DFT results

With r²SCAN, we obtain for the (112) surface plane of ScTi₂O₅ in C2/c a surface energy σ of 1.32 J/m2.

With r²SCAN, we obtain for the (01-11) surface plane of ZrTiInN in P-3m1 a surface energy σ of 1.54 J/m2.

Calculations on the (111) surface of In3S4 in Fd-3m with r²SCAN yield a surface energy σ of 0.03 J/m2.

Calculations on the (100) surface plane of Zr₄In₅ in I4/mmm with r²SCAN yield a surface energy σ of 1.35 J/m2.

Calculations on the (010) surface of SrLaMnSbO6 in Pc with r²SCAN yield a surface energy σ of 0.88 J/m2.

With r²SCAN, we obtain for the (210) surface plane of Sr₃CdO₄ in Pm-3m a surface energy σ of 0.91 J/m2.

Calculations on the (001) surface plane of RhSnS in P2₁/c with r²SCAN+rVV10 yield a surface energy σ of 1.17 J/m2.

With r²SCAN, we obtain for the (210) surface plane of ScAgAl₂ in P4/mmm a surface energy σ of 1.41 J/m2.